{"formula": "HfF4(100) surface", "case": "reaction Hf(C2H5)4* → Hf vacancy + Hf(C2H5)4(g) at a top Hf atom (originally bonded to 6 F), 1.52 nm² cell", "xc": "r2SCAN+rVV10", "remark": "not checked against measurements", "energy change on desorption of the etch product [eV]": 1.26}
{"formula": "zincblende Zn0.67Mg0.33O with 12.5% Ga and 6.25% charge-compensating vacancies on the cation sublattice", "case": "stress-free, one quasi-random Zn23Mg16Ga6O48 cell", "xc": "r2SCAN", "remark": "not checked against measurements", "unit-cell dimension a [Å]": 4.551}
{"formula": "amorphous HfO2 with 6.7 OH/nm²", "case": "reaction Ru(tmm)(CO)3 → Ru(tmm)(CO)2* + CO (Ru(tmm)(CO)3 = tricarbonyl(trimethylenemethane)ruthenium) at a full inhibitor layer of acetylacetone (enol) (bound by Hacac + OH* → C5H7O2* + H2O; 3.3 per nm²), less one molecule per cell,, 1.19 nm² cell, gas at 10 Pa", "xc": "transition-state theory on optB88-vdW//r2SCAN+rVV10", "remark": "not checked against measurements; from a constrained structure, not a true saddle; one patch of a glass that a learned potential made; with estimated vibrations", "log10 k_fwd (k_fwd in s⁻¹, adsorbed reactant) at 250 °C": -8.2}
{"formula": "rutile TiO2 codoped with 1 Sr_Ti and 2 F_O per 16 f.u.", "case": "lowest arrangement found, stress-free, space group P1, the ideal rutile cell's axes a ≤ b", "xc": "PBEsol", "remark": "not checked against measurements; the rutile cell can't hold a distortion that may lower it; undoped rutile TiO2 comes out much too soft; includes local shifts around the defects", "site-averaged Ti polar displacement δ_a [Å]": 0.003, "average polar shift of Ti in the b direction [Å]": 0.055, "c component of the average Ti polar displacement [Å]": 0.017}
{"formula": "gaseous SnMe(SiH3)", "case": "name: methyl(silyl)tin", "xc": "ωB97X-D3(BJ)", "stockholder (Hirshfeld) charge on Sn [e]": 0.28, "methyl ligand charge (Hirshfeld) [e]": -0.15, "net Hirshfeld charge of the SiH3 fragment [e]": -0.12}
{"formula": "Si-O bond breaking by H3PO4(aq) plus H3O⁺(aq) in SiO2 modeled as a Si(OSiH3)2F-OSiH3 cluster", "case": "3 further explicit waters, etchant at 1 mol/L, its parts already together, associative path", "xc": "PBE0-D3(BJ)/SMD//B3LYP-D4", "remark": "this method missed its lab check; in ωB97M-V/SMD it lies below a neighboring minimum, so is no barrier from that side", "G(TS2) − G(separated reactants) for H transfer at 25 °C [kJ mol⁻¹]": 52.9}
{"formula": "diamond cubic elemental silicon", "sg": "Fd-3m", "case": "Fe interstitial defect, charge 0, spin 1, about Td symmetry, nucleus: Si with 4 Si at 2.36 Å, 6.09 Å from the atom with the most spin, mean of 24 alike", "xc": "HSE06", "Voronoi spin population of the atom [electrons]": -0.002}
{"formula": "amorphous gallium-zinc oxide (2:1 Ga:Zn)", "case": "Ga atom (neighbours O at 1.81, 1.84 and 1.92 Å; H at 1.57 Å; nearest metal Zn at 2.94 Å; 1.57 Å from the defect) at an O vacancy holding one H (charge -1; as H on metal; the missing O was bonded to 2 Ga and 1 Zn; nearest metals Ga at 1.4 Å, Zn at 1.5 Å, Ga at 2.1 Å, Zn at 3.1 Å and Ga at 3.3 Å)", "xc": "HSE06 ΔSCF on r2SCAN geometries", "remark": "not checked against measurements; a learned potential made the glass; metals trap two of the electrons, and in HSE06 such forms are almost never as stable as charge +1; without the cell's charged background, about 0.2 eV higher per unit of positive charge", "gallium 2p core-level binding energy minus its mean value in the film without defects [eV]": -0.68}
{"formula": "H loss from adsorbed cyclopentadienyl to give cyclo[CCHCHCHCH]* and H* on Ru(10-11)", "xc": "r2SCAN+rVV10//rev-vdW-DF2", "remark": "not checked against measurements", "ΔE_rxn (species adsorbed separately) [eV]": -0.04}
{"formula": "amorphous indium-zinc oxide (2:1 In:Zn)", "case": "O atom (bonded to 4 In at 2.11 to 2.29 Å), defect-free, quenched sample 2", "xc": "r2SCAN", "remark": "such values missed their lab check; a learned potential made the glass", "¹⁷O NMR quadrupolar coupling parameter C_Q [MHz]": -1.74, "asymmetry parameter of the nuclear quadrupole interaction": 0.66}
{"formula": "pseudomorphic Mo on Al(100)", "xc": "rev-vdW-DF2", "remark": "the same calculation in r2SCAN+rVV10 missed its lab check on wetting", "ΔE per atom for adding monolayer 1 from unstrained bulk metal (< 0 for wetting) [eV]": 1.19, "energy per unit area to cover the bare substrate with one monolayer taken from the bulk metal [J m⁻²]": 2.34, "adsorption energy per atom of the first monolayer, free-atom reference (positive = exothermic) [eV]": 5.56, "E_buried − E_overlayer per film atom, for the first monolayer under the top substrate layer [eV]": -1.01}
{"formula": "bare Mo(110)", "case": "reaction [O]* + Ru(tmm)(CO)3 → [O]Ru(tmm)(CO)2* + CO (Ru(tmm)(CO)3 = tricarbonyl(trimethylenemethane)ruthenium) at a full inhibitor layer of acetic acid (bound by AcOH → C2H3O* + O* + ½ H2; 3.9 per nm²), less one molecule per cell,, 1.54 nm² cell", "xc": "rev-vdW-DF2//r2SCAN+rVV10", "remark": "not checked against measurements", "ΔE, separated reactants → adsorbed products [eV]": -0.78, "reaction energy between isolated reactants and isolated products [eV]": 0.81}
{"formula": "InGaZnO4 with an amorphous structure", "case": "reaction In-O + H2O → In-OH + H-O of one molecule with one In-O bond, at one 2.27 Å bond picked as typical, with the attacked In bonded to 6 O, and the leaving O to 2 Ga, 1 Zn and 1 In at angles of 95°, 96° and 96° to the bond", "xc": "transition-state theory on r2SCAN+rVV10", "remark": "not checked against measurements; a learned potential made the glass; other bonds change too; the search is unsure in glasses with a metal; the attacked bond doesn't fully break; a higher saddle may lie on the way; no tunnelling or back reaction", "log₁₀ k_eff (effective rate per bond in s⁻¹, equilibrium with 1 bar gas, 400 °C)": -3.9, "log₁₀ k_eff (effective rate per bond in s⁻¹, equilibrium with 1 bar gas, 900 °C)": -0.1}
{"formula": "initially clean Al(110) after adsorption of 13.3 F atoms per nm²", "case": "removal of one surface atom as AlF3(g), 0.90 nm² cell", "xc": "rev-vdW-DF2//r2SCAN+rVV10", "remark": "not checked against measurements; a rebuilt layer, which a real surface needn't reach; an upper bound", "energy required for removal at the least strongly held site found, any ligands being taken from the surface [eV]": 2.67}
{"formula": "bare α-Al2O3(0001)", "case": "ligand transfer O* + CF4 → O-CF3* + F*, which hands F to a top Al atom (originally bonded to 3 O), 1.37 nm² cell", "xc": "r2SCAN+rVV10", "remark": "not checked against measurements", "energy of adsorption before the reaction step (negative if bound) [eV]": -0.45, "minimum ΔE_rxn over the sites sampled (separated reactants → product) [eV]": -1.61}
{"formula": "Mo3Al", "sg": "Pm-3n", "case": "one Cl atom captured by the Al monovacancy", "xc": "r2SCAN+rVV10 on rescaled r2SCAN geometries", "remark": "not checked against measurements", "log10 of the vacancy-to-host-atom ratio at which half of the chlorine is trapped at 100 °C": -80.3, "log10 of the vacancy-to-host-atom ratio at which half of the chlorine is trapped at 400 °C": -45.5, "log10 of the vacancy-to-host-atom ratio at which half of the chlorine is trapped at 800 °C": -29.3}